First-principles data

When the surface reaction Mo(NH2)(PF3)(ads) → Mo(PF3)(ads) + NH2(ads) on Mo/N-terminated β-Mo2N(001) is calculated with harmonic transition-state theory on RPBE//rev-vdW-DF2 (remark: only an estimate, as no saddle converged), the log10 of the forward rate constant in s⁻¹ (200 °C) is 5.4, the log10 of the forward rate constant in s⁻¹ (300 °C) is 6.8 and the log10 of the forward rate constant in s⁻¹ (400 °C) is 7.8.